DFT results

Task: estimate the LAK on r2SCAN geometries result for an O atom (bonded to 1 In and 2 Zn; 3.51 Å from the defect) at interstitial H (charge -1; as a hydroxyl; nearest metals Zn at 2.3 Å, In at 2.5 Å, In at 2.6 Å, In at 3.0 Å and Ga at 3.5 Å) in amorphous InGaZnO4 of low density (5.53 g/cm³) (remark: such values missed their lab check; a learned potential made the glass; metals trap two of the electrons, and in HSE06 such forms are almost never as stable as charge +1; includes a lasting rearrangement of the glass).
Answer: ¹⁷O quadrupolar coupling constant C_Q 3.66 MHz